Calculated properties

Compound; Space group; Theory; Result
geikielite (magnesium titanium trioxide); -; DFT-r2SCAN; "separation between the self-trapped electron level and the bottom of the conduction band 1.69 eV; E_ST (electron) 0.71 eV; electron self-trapping energy at a metal or metalloid site 0.71 eV"
Hf3O3N2; Cmcm, no. 63; DFT-r2SCAN; "separation between the self-trapped electron level and the bottom of the conduction band 0.65 eV; E_ST (electron) 0.12 eV; electron self-trapping energy at a metal or metalloid site 0.12 eV"
Sr(NO3)2; Pa-3; DFT-r2SCAN; "separation between the self-trapped electron level and the bottom of the conduction band 3.68 eV; E_ST (electron) 1.58 eV; electron self-trapping energy at a metal or metalloid site 0.00 eV"
AuScO2; P63/mmc, no. 194; DFT-r2SCAN; "separation between the self-trapped electron level and the bottom of the conduction band 0.71 eV; E_ST (electron) 0.03 eV; E_CBM − E_level for an electron self-trapped on gold 0.71 eV"
K2Ge2O5 (potassium digermanate); Cc, no. 9; r2SCAN+rVV10; "separation between the self-trapped electron level and the bottom of the conduction band 2.16 eV; E_ST (electron) 0.03 eV"
fergusonite lanthanum orthoniobate; C2/c, no. 15; DFT-r2SCAN; "separation between the self-trapped electron level and the bottom of the conduction band 1.70 eV; E_ST (electron) 0.70 eV; E_CBM − E_level for an electron self-trapped on niobium 1.70 eV"
Cs2ZrO3 (cesium metazirconate); Cmcm, no. 63; DFT-r2SCAN; "separation between the self-trapped electron level and the bottom of the conduction band 0.72 eV; E_ST (electron) 0.09 eV; E_CBM − E_level for an electron self-trapped on zirconium 0.72 eV"
LiNdGeO4; Pbcn, no. 60; DFT-r2SCAN; "separation between the self-trapped electron level and the bottom of the conduction band 2.81 eV; E_ST (electron) 0.67 eV"
In2Ti2O7; C2/m, no. 12; DFT-r2SCAN; "separation between the self-trapped electron level and the bottom of the conduction band 0.94 eV; E_ST (electron) 0.29 eV"
zircon-type yttrium vanadate; -; r2SCAN+rVV10; "separation between the self-trapped electron level and the bottom of the conduction band 1.21 eV; E_ST (electron) 0.35 eV; E_CBM − E_level for an electron self-trapped on vanadium 1.21 eV"
Ba5Ta4O15; P-3m1; DFT-r2SCAN; "separation between the self-trapped electron level and the bottom of the conduction band 0.87 eV; E_ST (electron) 0.19 eV; E_CBM − E_level for an electron self-trapped on tantalum 0.87 eV"
BaCrO4 (barium chromate(VI)); I41/a, no. 88; DFT-r2SCAN; "separation between the self-trapped electron level and the bottom of the conduction band 2.00 eV; E_ST (electron) 0.89 eV"
delafossite YCuO2; R-3m, no. 166; DFT-r2SCAN; "separation between the self-trapped electron level and the bottom of the conduction band 1.98 eV; E_ST (electron) 0.69 eV; E_CBM − E_level for an electron self-trapped on copper 1.98 eV"
trirutile-type magnesium ditantalate; -; DFT-r2SCAN; "separation between the self-trapped electron level and the bottom of the conduction band 1.51 eV; E_ST (electron) 0.32 eV; electron self-trapping energy at a metal or metalloid site 0.32 eV"
Mg6GeO8; Fm-3m, no. 225; DFT-r2SCAN; "separation between the self-trapped electron level and the bottom of the conduction band 1.87 eV; E_ST (electron) 0.09 eV"
Ag2MoO4 (silver orthomolybdate); Fd-3m, no. 227; DFT-r2SCAN; "separation between the self-trapped electron level and the bottom of the conduction band 1.27 eV; E_ST (electron) 0.45 eV"